First-principles data

DFT (r2SCAN) run on zircon-type AsO4Tm finished: density ρ = 6.78 g/cm³, signed distance to the hull of all other phases (positive above) = -284 meV per atom
r2SCAN run on 4H-SiC grown at T = 2200 °C with anion share 1 and doped with Al to 10^20.65 cm^-3 finished: log10 p (cm^-3) = 20.65, log10 of the solubility limit in cm⁻³ = 20.65, supersaturation expressed as a chemical potential difference = -0.00197 eV